Simulation summary

Task: estimate the phonons alone in PBEsol, at 300 K result for H4 Hf1 Ta1 in No. 123.
Answer: mean free path of electrons at 300 K 5.2 nm

Q: What does r²SCAN+rVV10 give for ordered Zr0.5Ti0.5Te in No. 164?
A: The energy of formation is -0.87 eV/atom.